Calculated properties

Mo₂Nb₆Ta(100) surface (C2/m, #12), film 14.6 angstroms in thickness | hybrid DFT (HSE06) | density of states within about 0.2 eV of the Fermi level: 0.843 states/eV per atom
Ga₂Cu₂Y (P4/nmm, #129) | mBEEF | calculated band gap: 0.00 eV
Al₆Ti₇ (R3̄m, #166), neutral Ti vacancy (16-fold site), 52 atoms/cell | r²SCAN+D3(BJ)-ATM | density of states within about 0.4 eV of the Fermi level: 0.744 states/eV per atom
CoVO4 (Cmcm), (110) surface, 13.5 Å film | SevenNet-0 (machine-learned potential) | surface energy: 1.09 J/m2